Within r²SCAN, Pt-site Fe (FePt) in PtAl2 (Fm-3m) is found to have a Fe Bader charge of -3.45 e, a local magnetic moment on Fe of 1.94 μB, an Ω_rel of -3.0 Å³ and a shortest iron-aluminum distance of 2.49 Å.